{"formula": "monoclinic zirconia", "case": "Nb_Zr–V_O pair, charge -2, spin 1/2, on the O site with 4 Zr at a mean 2.21 Å, about C1 symmetry, nucleus: Nb with 6 O at 2.07 to 2.36 Å, part of the defect and with the most spin", "xc": "r2SCAN on HSE06 geometries", "remark": "transition-metal guests' couplings missed their lab check; much of the isotropic part may be the PAW potential's error; the PAW potential put a test molecule's isotropic part far off; the orbital term is left out, and may be large; in a test radical the isotropic part was over 25% off the all-electron value", "isotropic hyperfine parameter a(⁹³Nb) [MHz]": -168}
{"formula": "monoclinic HfO2", "sg": "P21/c", "case": "Ba on Hf's site next to Nb on Hf's site, charge -2, spin 1/2, about C1 symmetry, nucleus: Nb with 7 O at 1.92 to 2.38 Å, part of the defect and with the most spin", "xc": "r2SCAN on HSE06 geometries", "remark": "transition-metal guests' couplings missed their lab check; much of the isotropic part may be the PAW potential's error; the PAW potential put a test molecule's isotropic part far off; the orbital term is left out, and may be large; in a test radical the isotropic part was over 25% off the all-electron value", "isotropic hyperfine parameter a(⁹³Nb) [MHz]": -282}
{"formula": "beta-silicon nitride", "case": "Nb_Si, charge 0, spin 1/2, about Cs symmetry, nucleus: Nb with 5 N at 1.94 to 2.76 Å, part of the defect and with the most spin", "xc": "DD-PBE0 on HSE06 geometries", "remark": "transition-metal guests' couplings missed their lab check; much of the isotropic part may be the PAW potential's error; the PAW potential put a test molecule's isotropic part far off; the orbital term is left out, and may be large", "isotropic hyperfine parameter a(⁹³Nb) [MHz]": -178}